Q: What does r²SCAN+D3(BJ)+SOC give for HfZrVSe₆ (hafnium zirconium vanadium selenide) in R3, no. 146 (remark: doubtful: the cells may be in different spin or electronic states, so their differences needn't come from the stated change)?
A: The near-Fermi-level density of states (DOS, window half-width ≈ 0.4 eV) is 0.371 states/eV per atom, the maximum site-projected spin moment is 1.474 Bohr magnetons, the max. abs. orbital moment on a single atom is 0.047 Bohr magnetons and the Zr₂VSe₆–Hf₂VSe₆ mixing energy (R3̄ endmembers as reference) is -4.504 meV per atom.